fluorinated (001) surface of monoclinic HfO₂ with a bridging F coverage of 7.6 nm⁻², surface O atom (bonded to 2 Hf, and to Si of the adsorbate; level with the adsorbate-free surface's top heavy atom) beside reacted SiMe3Cl (split into C3H9Si (on O) and Cl (on Hf)), adsorbed at an areal density of 0.95/nm² by r²SCAN+rVV10 (remark: one of several forms of this termination; the surface is metastable, as it has a lower form; other products may be lower) → bond length O-Hf 2.12 Å, bond length O-Si (to the adsorbate) 1.72 Å